compound, space group, system, method, result
Tb2S3, Pnma, "neutral S vacancy, site 4c at 0.27 0.25 0.2, S-rich", r2SCAN meta-GGA, formation energy before relaxation 3.59 eV; ΔM_tot (excluding 4f moments) 0.0 μ_B
stannite Cu2HgGeS4, I-42m, "neutral S vacancy, S-rich", r2SCAN meta-GGA, formation energy before relaxation 2.92 eV; net magnetic moment change Δμ 0.0 μ_B
Al₃Fe₄, "I4/mmm, no. 139", "neutral point defect Vac_Fe, lattice site 4e, (x, y, z) = (0, 0, 0.14), at the Fe-rich chemical potential", r2SCAN meta-GGA, formation energy before relaxation 1.76 eV; net magnetic moment change Δμ 2.1 μ_B
Cu₄CaP₂, "P4₂/mnm, no. 136", "neutral point defect Vac_Ca, in the calcium-rich limit", r2SCAN meta-GGA, formation energy before relaxation 3.52 eV; net magnetic moment change Δμ 0.0 μ_B